Calculated properties

DLPNO-CCSD(T)/CBS//B3LYP-D4 plus ωB97M-V/SMD solvation run on the aqueous cleavage of the B-O bond of B(OH)2-OB(OH)2 (a cluster model of B2O3) by OH⁻, 3 further explicit waters, etchant at 1 mol/L, associative path (remark: this method missed its lab check) finished: Gibbs energy barrier at 25 °C (largest rise from the reactants or any minimum reached first) = 46.3 kJ/mol, log10 of the Eyring rate per bond in s⁻¹ (25 °C, 1 mol/L of etchant) = 4.7
PBE0-D3(BJ)/SMD//B3LYP-D4 run on aqueous Si-Ge scission with OH⁻ as the etching species (SiH2(OH)-Ge(GeH3)3 cluster for SiGe), associative attack at 1 molar etchant, with 3 more water molecules included explicitly (remark: this method missed its lab check; ωB97M-V's barriers for Ge and SiGe are far above those from measured etch rates) finished: Gibbs energy barrier at 25 °C (largest rise from the reactants or any minimum reached first) = 59.2 kJ/mol, log10 of the Eyring rate per bond in s⁻¹ (25 °C, 1 mol/L of etchant) = 2.4
ωB97M-V/SMD//B3LYP-D4 run on reaction in which HO2⁻ in water oxidizes the silicon–silicon bond of the Si model cluster SiH2F-SiH3, 3 more waters included explicitly, 1 mol dm⁻³ etchant, oxidation proceeds stepwise (remark: this method missed its lab check) finished: Gibbs energy barrier at 25 °C (largest rise from the reactants or any minimum reached first) = 33.8 kJ/mol, log10 of the Eyring rate per bond in s⁻¹ (25 °C, 1 mol/L of etchant) = 6.9
ωB97M-V/C-PCM//B3LYP-D4 run on the aqueous oxidation of the Ge-Ge bond of Ge(GeH3)(OH)2-GeH3 (a cluster model of germanium) by ClO⁻, 3 further explicit waters, etchant at 1 mol/L, multistep oxidation (remark: this method missed its lab check; ωB97M-V's barriers for Ge and SiGe are far above those from measured etch rates) finished: Gibbs energy barrier at 25 °C (largest rise from the reactants or any minimum reached first) = 71.7 kJ/mol, log10 of the Eyring rate per bond in s⁻¹ (25 °C, 1 mol/L of etchant) = 0.2
LC-ωPBE-D3(BJ)/SMD//B3LYP-D4 run on hydrolytic cleavage of the silicon–germanium bond of the SiGe model compound Si(GeH3)(OH)2-GeH3 facilitated by aqueous NH3, associative attack at 1 molar etchant, with 3 more water molecules included explicitly (remark: this method missed its lab check; ωB97M-V's barriers for Ge and SiGe are far above those from measured etch rates) finished: Gibbs energy barrier at 25 °C (largest rise from the reactants or any minimum reached first) = 58.4 kJ/mol, log10 of the Eyring rate per bond in s⁻¹ (25 °C, 1 mol/L of etchant) = 2.6
LC-ωPBE-D3(BJ)/SMD//B3LYP-D4 run on aqueous cleavage of the Si-N bond of Si(OH)3-NHSiH3 (a cluster model of silicon nitride) by water (helped by NH4⁺), associative attack at 1 molar etchant, with 3 more water molecules included explicitly (remark: this method missed its lab check; ωB97M-V's Si-N barriers are far below those from measured etch rates) finished: Gibbs energy barrier at 25 °C (largest rise from the reactants or any minimum reached first) = 70.0 kJ/mol, log10 of the Eyring rate per bond in s⁻¹ (25 °C, 1 mol/L of etchant) = 0.5
PBE0-D3(BJ)/SMD//B3LYP-D4 run on HBr-induced splitting of In(OH)2(H2O)-OIn(OH)2(H2O) (In2O3 model cluster) at its In–O bond under aqueous conditions, explicit solvation by 3 extra waters, 1 molar etchant in preassociated form, bond from metal to entering group formed first (remark: this method missed its lab check; a structure keeps a stray imaginary mode; the metal has fewer neighbors than in many solids, so may react far more easily than its film; the metal may hold too few waters; ωB97M-V's barriers on metals are below measured ones; forms with a further bridge, which can be much lower, were left out) finished: Gibbs energy barrier at 25 °C (largest rise from the reactants or any minimum reached first) = 27.5 kJ/mol, log10 of the Eyring rate per bond in s⁻¹ (25 °C, 1 mol/L of preassociated etchant) = 8.0
ωB97M-V/C-PCM//B3LYP-D4 run on aqueous cleavage of the Si-Si bond of Si(OSiH3)(SiH3)2-SiH3 (a cluster model of silicon under its native oxide) by HF, associative attack at 1 molar etchant, with 3 more water molecules included explicitly (remark: this method missed its lab check) finished: Gibbs energy barrier at 25 °C (largest rise from the reactants or any minimum reached first) = 109.3 kJ/mol, log10 of the Eyring rate per bond in s⁻¹ (25 °C, 1 mol/L of etchant) = -6.4
DLPNO-CCSD(T)/CBS//B3LYP-D4 plus ωB97M-V/SMD solvation run on hydrolysis of the Si–N bond in the SiCN cluster model Si(OH)3-NHCH3 by H2O in aqueous solution, in neat water with 3 additional explicit waters, associative route (remark: this method missed its lab check; ωB97M-V's Si-N barriers are far below those from measured etch rates) finished: Gibbs energy barrier at 25 °C (largest rise from the reactants or any minimum reached first) = 58.4 kJ/mol, log10 of the Eyring rate per bond in s⁻¹ (25 °C, in pure water) = 2.6
ωB97M-V/C-PCM//B3LYP-D4 run on Si–C bond cleavage by aqueous OH⁻ in the low-k organosilicate cluster model Si(OH)2F-CH3, associative attack at 1 molar etchant, with 3 more water molecules included explicitly (remark: this method missed its lab check) finished: Gibbs energy barrier at 25 °C (largest rise from the reactants or any minimum reached first) = 132.6 kJ/mol, log10 of the Eyring rate per bond in s⁻¹ (25 °C, 1 mol/L of etchant) = -10.4
ωB97M-V/SMD//B3LYP-D4 run on aqueous Ge–Ge hydrolysis of the germanium model cluster GeH(GeH3)2–GeH3, +3 explicit H2O, pure H2O, direct, no adduct, not the lowest path found (remark: this method missed its lab check; rough, as a constrained structure stands in for a saddle; ωB97M-V's barriers for Ge and SiGe are far above those from measured etch rates) finished: Gibbs energy barrier at 25 °C (largest rise from the reactants or any minimum reached first) = 178.3 kJ/mol
r2SCAN-D4/SMD//B3LYP-D4 run on hydrolytic cleavage of the germanium–silicon bond of the SiGe model compound Ge(SiH3)(OH)2-SiH3 facilitated by aqueous H3PO4, plus 3 explicit H2O, etchant conc. 1 M, proceeding directly with no adduct on a path other than the lowest found (remark: this method missed its lab check; ωB97M-V's barriers for Ge and SiGe are far above those from measured etch rates) finished: Gibbs energy barrier at 25 °C (largest rise from the reactants or any minimum reached first) = 163.7 kJ/mol
ωB97M-V/SMD//B3LYP-D4 run on H2SO4-assisted hydrolysis of the Si–N bond in the silicon nitride cluster model Si(NHSiH3)2(OH)-NHSiH3 in aqueous solution, 1 M pre-complexed etchant, +3 explicit H2O, associative route (remark: this method missed its lab check; ωB97M-V's Si-N barriers are far below those from measured etch rates) finished: Gibbs energy barrier at 25 °C (largest rise from the reactants or any minimum reached first) = 32.0 kJ/mol, log10 of the Eyring rate per bond in s⁻¹ (25 °C, 1 mol/L of preassociated etchant) = 7.2
LC-ωPBE-D3(BJ)/SMD//B3LYP-D4 run on aqueous Si-O scission with H2PO4⁻ as the etching species (Si(OSiH3)F2-OSiH3 cluster for SiO2), associative attack at 1 molar etchant, with 3 more water molecules included explicitly (remark: this method missed its lab check) finished: Gibbs energy barrier at 25 °C (largest rise from the reactants or any minimum reached first) = 39.0 kJ/mol, log10 of the Eyring rate per bond in s⁻¹ (25 °C, 1 mol/L of etchant) = 6.0
PBE0-D3(BJ)/SMD//B3LYP-D4 run on P–F bond cleavage in [PH(O)2–F]⁻ via acid hydrolysis with aqueous H3O⁺, associative attack at 1 molar etchant, with 3 more water molecules included explicitly (remark: this method missed its lab check; probably too high, as the hydronium must stay beside the bond) finished: Gibbs energy barrier at 25 °C (largest rise from the reactants or any minimum reached first) = 85.7 kJ/mol, log10 of the Eyring rate per bond in s⁻¹ (25 °C, 1 mol/L of etchant) = -2.2
ωB97M-V/SMD//B3LYP-D4 run on aqueous cleavage of the Si-N bond of Si(OPO(OH)2)(OH)2-NHSiH3 (a cluster model of nitride in phosphoric acid) by water, in neat water with 3 additional explicit waters, associative route (remark: this method missed its lab check; ωB97M-V's Si-N barriers are far below those from measured etch rates) finished: Gibbs energy barrier at 25 °C (largest rise from the reactants or any minimum reached first) = 32.7 kJ/mol, log10 of the Eyring rate per bond in s⁻¹ (25 °C, in pure water) = 7.1